Calculated properties

With CCSD(T)//ωB97X-D3(BJ), we obtain for the gas-phase ion-pair formation e⁻ + Sn(NHMe)(NEtMe) → Sn(NEtMe)⁻ + NHMe⁺ (rearranged) + e⁻ (remark: not checked against measurements) a minimum energy thermochemically required for the reaction at 0 K of 8.22 eV.
Calculations on the gas-phase dissociative ionization e⁻ + LaH(NEtMe)2 → LaH(NEtMe) + NEtMe⁺ (rearranged) + 2 e⁻ with r2SCAN-D4//ωB97X-D3(BJ) (remark: not checked against measurements) yield a minimum energy thermochemically required for the reaction at 0 K of 8.65 eV.